{"formula": "Cu₂GaZr", "sg": "Fm3̄m", "xc": "r2SCAN meta-GGA", "formation energy [eV/atom]": -0.33}
{"formula": "Pb2Sn2SeTe3", "sg": "C2/m", "case": "Cl substituting for Te (next to 4 Pb and 2 Sn), 8.33% Cl", "xc": "HSE06 hybrid DFT", "calculated widest gap near the Fermi level [eV]": 0.538, "calculated gap between filled and empty levels [eV]": 0.000}
{"formula": "Au₂CaMg", "sg": "R3̄m", "case": "(112̄0) face, 7.0 Å film", "xc": "HSEsol", "remark": "doubtful: it includes the strain energy of another functional's geometry", "surface energy [J/m2]": 0.89}
{"formula": "LaCu2BiO2Se2", "sg": "P4mm", "case": "Sb substituting for Se (site 2 of 2), 1 in 8", "xc": "DFT (PBEsol)", "remark": "doubtful", "net spin moment of the cell [μB]": 0.284, "largest spin moment on one atom [μB]": 0.033}
{"formula": "MoW", "sg": "P4/nmm", "case": "(100) face, 11.1 Å film", "xc": "N12", "work function [eV]": 4.32}
{"formula": "La2SSe2", "sg": "Cmcm", "xc": "r2SCAN meta-GGA", "onset of strong absorption (10 per μm) [eV]": 2.906, "reflectance at 589 nm [%]": 25.48, "refractive index at 589 nm": 3.038, "extinction coefficient at 589 nm": 0.039, "refractive index at 193 nm": 1.824, "extinction coefficient at 193 nm": 1.870}
{"formula": "Ca₃Zn₄", "sg": "Immm", "case": "(010) face, 6.6 Å film", "xc": "DFT (PBEsol)", "work function [eV]": 3.15}
{"formula": "Ca₅MnP₄", "sg": "Cm", "case": "neutral antisite Mn on the Ca sublattice (site 3 of 5), 30-atom cell", "xc": "DFT (PBEsol)", "remark": "not the ground state", "net spin moment of the cell [μB]": 16, "largest spin moment on one atom [μB]": 3.720}
{"formula": "Sc3Bi2Se", "sg": "C2/m", "case": "neutral Bi vacancy (site 3 of 3), 36-atom cell", "xc": "HISS", "density of states within about 0.4 eV of the Fermi level [states/eV per atom]": 0.365}
{"formula": "Li2MgIr", "sg": "P-43m", "case": "Mn substituting for Mg (next to 4 Ir, 4 Li and 6 Mg), 1 in 8", "xc": "DFT-LDA", "density of states within about 0.4 eV of the Fermi level [states/eV per atom]": 0.394, "spin polarisation near the Fermi level [%]": 10.03, "net spin moment of the cell [μB]": 3.754, "largest spin moment on one atom [μB]": 3.249}
{"formula": "AgSi₂SrZn", "sg": "I4̄m2", "case": "(100) face, 6.4 Å film", "xc": "r2SCAN meta-GGA", "work function [eV]": 3.79}
{"formula": "Bi₂CsPb₂Rb", "sg": "Imm2", "xc": "PET-OMAD-S (machine-learned potential)", "shear modulus (Hill average) [GPa]": 7.38, "Young's modulus (Hill average) [GPa]": 17.45, "Poisson's ratio (Hill average)": 0.182, "longitudinal speed of sound in a polycrystal [km/s]": 1.588, "transverse speed of sound in a polycrystal [km/s]": 0.990, "elastic Debye temperature [K]": 96.10}
{"formula": "SiTi₂", "sg": "P6₃/mmc", "case": "(112̄0) face, 8.8 Å film", "xc": "DFT-LDA", "remark": "doubtful", "work function [eV]": 4.49}
{"formula": "V4Mo", "sg": "R-3m", "case": "(0001) surface, 4.3 Å film", "xc": "DFT (PBEsol)", "surface energy [J/m2]": 3.08}
{"formula": "MoS₆WZr", "sg": "Cm", "case": "sheet, 2 layers", "xc": "HSE06+D3", "electron affinity [eV]": 5.73}
{"formula": "Fe₂Pt₃", "sg": "Fdd2", "case": "(010) face, 6.5 Å film", "xc": "MS-PBEl", "calculated band gap [eV]": 0.00}
{"formula": "FeGe₂", "sg": "I4/mcm", "case": "Pt-for-Fe substitution, 1 in 8", "xc": "DFT (PBEsol)", "density of states within about 0.4 eV of the Fermi level [states/eV per atom]": 0.551, "spin polarisation near the Fermi level [%]": -27.16, "net spin moment of the cell [μB]": 7.149, "largest spin moment on one atom [μB]": 1.489}
{"formula": "Ge₃Si", "sg": "C2", "case": "Ga-for-Si substitution (next to 3 Ge and 1 Si), 1 in 6", "xc": "DFT (PBEsol)", "substitution energy [eV]": 0.33}
{"formula": "Mo₂Ru₃W", "sg": "P6̄m2", "case": "neutral Mo-site vacancy, 54-atom cell", "xc": "r2SCAN meta-GGA", "density of states within about 0.4 eV of the Fermi level [states/eV per atom]": 0.914}
{"formula": "IrN₃Sr₃", "sg": "P6₃/m", "xc": "r2SCAN meta-GGA", "formation energy [eV/atom]": -0.66}
{"formula": "Co₈N", "sg": "Fm3̄m", "case": "(111) face, 12.3 Å film", "xc": "r2SCAN meta-GGA", "remark": "doubtful: it includes the strain energy of another functional's geometry", "surface energy [J/m2]": 2.34}
{"formula": "Fe₄Pd₂Pt₃", "sg": "C2/m", "case": "(001) face, 15.3 Å film", "xc": "TM", "net magnetic moment [μB/atom]": 1.60}
{"formula": "IrO₃", "sg": "R3̄c", "xc": "DFT (PBEsol)", "density of states within about 0.4 eV of the Fermi level [states/eV per atom]": 0.542}
{"formula": "TiVCoAl", "sg": "F-43m", "case": "(110) surface, 10.5 Å film", "xc": "DFT-LDA", "net magnetic moment [μB/atom]": 0.61}
{"formula": "Al₂₁As₉P₁₁Si", "sg": "P3", "xc": "TPSS", "calculated widest gap near the Fermi level [eV]": 1.325, "calculated gap between filled and empty levels [eV]": 0.000}
{"formula": "SiW₂", "sg": "Fddd", "case": "Al-for-Si substitution, 1 in 12", "xc": "r2SCAN meta-GGA", "density of states within about 0.4 eV of the Fermi level [states/eV per atom]": 0.462}
{"formula": "AgCuPS₄", "sg": "I4̄", "case": "neutral antisite S on the Ag sublattice, 35-atom cell, from the pure elements", "xc": "SevenNet-l3i5 (machine-learned potential)", "remark": "doubtful: it relaxed to a cell whose proportions differ from the given one's by over 8%", "formation energy [eV]": 0.96}
{"formula": "LaAg2Sn2", "sg": "I4/mmm", "case": "neutral Sn-on-Ag antisite, 25-atom cell, from the pure elements", "xc": "DFT (PBEsol)", "formation energy [eV]": 1.05}
{"formula": "BeCdSe2", "sg": "Pna21", "xc": "DFT (PBEsol)", "calculated smallest direct gap [eV]": 1.842}
{"formula": "Cr₃Si", "sg": "Pm3̄n", "case": "Na-for-Si substitution, 1 in 8", "xc": "DFT (PBEsol)", "substitution energy [eV]": 6.65}
{"formula": "AlPt₅", "sg": "Cmmm", "case": "(010) face, 17.5 Å film", "xc": "DFT (PBEsol)", "work function [eV]": 5.51}
{"formula": "GePdPt₂", "sg": "Fmmm", "case": "Ag-for-Pt substitution (13-fold site), 1 in 16", "xc": "r2SCAN meta-GGA", "substitution energy [eV]": 0.63}